Compound & Space group & System & Functional & Remark & Result & measured \\
\hline
WMoO4 & Cmmm & at 8 GPa & PBEsol & - & calculated band gap Eg 0.00 eV & - \\
hexagonal Mg2Ni & - & +1% biaxial strain in the (11-20) plane, other dimensions held & EAM (force field) & doubtful: it relaxed to a cell whose proportions differ from the given one's by over 8% & energy difference ΔE with respect to the unstrained lattice 1.509 meV atom⁻¹; average in-plane stress (tensile positive) 1.207 GPa & - \\
SbTaSe4 & P-6m2 & -2% biaxial strain in the (0001) plane & rev-vdW-DF2 & - & electronic density of states near the Fermi level (within about 0.2 eV) 0.653 states/eV per atom; energy difference ΔE with respect to the unstrained lattice 9.512 meV atom⁻¹; average in-plane stress (tensile positive) -3.075 GPa & - \\
RbFe2Bi2 & I4/mmm & spins alternating (110) planes & PW91 & doubtful: it includes the strain energy of another functional's geometry & E − EFM (reference started ferromagnetic) 166.6 meV per Fe atom & - \\
HfTiO4 & P21/c & -1% uniaxial strain along [100] & PET-MAD-S 1.6 (machine-learned potential) & without LO-TO splitting & ω_max(Γ) 799 cm^-1 & - \\
ZnSiO3 & Imm2 & - & PBEsol & - & direction-averaged hole mass mh (harmonic mean) 0.973 mₑ & - \\
simple cubic Sb & - & - & PBE+SOC & - & mean carrier speed at the Fermi energy 15.16 10⁵ m/s & - \\
Cd2AsCl & R3m & +1.2% biaxial strain in the (0001) plane & PBE & - & calculated band gap Eg 0.00 eV & - \\
Y2ScAlN4 & R3m & - & r²SCAN+rVV10 & - & calculated band gap Eg 0.60 eV & - \\
HfZrTi2S8 & Pmm2 & - & r2SCAN & - & ΔEf -1.56 eV atom⁻¹ & - \\
Ba2Pd4PSb3 & P4mm & - & PET-OMat-S (machine-learned potential) & - & modulus of rigidity (Hill average) 21.67 GPa; Young's modulus E in the Hill approximation 56.74 GPa; second-order elastic constant C11 108.0 GPa; second-order elastic constant C12 27.37 GPa; second-order elastic constant C13 39.37 GPa; second-order elastic constant C33 48.03 GPa & - \\
NbW3CrN5 & P3m1 & - & PBE & - & net magnetic moment μ 0.07 Bohr magnetons per atom & - \\
CdPbSTe & R3m & - & PET-OMAD-S (machine-learned potential) & - & lowest ω_opt(Γ) (< 0 if imaginary) 63.95 cm^-1 & - \\
PdPtS2 & C2/m & - & r²SCAN+rVV10 & - & electronic density of states near the Fermi level (within about 0.2 eV) 0.519 states/eV per atom & - \\
ZrTi3Si2Ge2 & Pm & - & r2SCAN & - & electronic density of states near the Fermi level (within about 0.2 eV) 0.365 states/eV per atom & - \\
WN & Fm-3m & - & PW91 & - & ΔEf 0.28 eV atom⁻¹ & WN (phase not stated): formation enthalpy -24 kJ/mol \\